We ran LAK on r2SCAN geometries on cubic In₂O₃ (space group Ia-3) in which As replaces 3.12% of the In atoms (9.5×10²⁰ cm⁻³) (periodic array of neutral dopants, site beside 6 O, at the undoped r2SCAN lattice, site symmetry 1, no spin-orbit coupling) (remark: not checked against measurements; another form is close in energy, and other methods may prefer it) and found that its shift on doping of the fourth-lowest level into which the valence band edge splits is 0.068 eV and its spectral weight of the fourth-lowest level into which the valence band edge splits is 56 %.